Calculated properties

We ran r2SCAN on the magnesium beryllium sulfide MgBe<sub>2</sub>S<sub>3</sub> (Cc) and found that its ΔH<sub>f</sub> is -1.31 eV/atom. We ran r2SCAN on orthorhombic Gd<sub>2</sub>TiO<sub>5</sub> and found that its E above hull is 0.0 meV per atom, its energy of cohesion is 7.03 eV/atom and its mass density is 6.60 g cm⁻³. We ran r²SCAN+rVV10 with HSE06 band edges on C incorporated on the As sublattice in chalcopyrite InAlAs<sub>2</sub> and found that its (-/0) CTL above the VBM is 0.04 eV and its (-/0) CTL below the CBM is 1.60 eV. When a Sn antisite on the S site in strontium tin sulfide Sr<sub>2</sub>SnS<sub>4</sub> (Ama2) (site 8c at 0.05 0.27 0.16) is calculated with r²SCAN+rVV10 with HSE06 band edges, the number of unpaired electrons in the +3 charge state is 1, the number of unpaired electrons in the +2 charge state is 0.00, the number of unpaired electrons in the 0 charge state is 0.00, the number of unpaired electrons in the -1 charge state is 1 and the number of unpaired electrons in the -2 charge state is 0.00.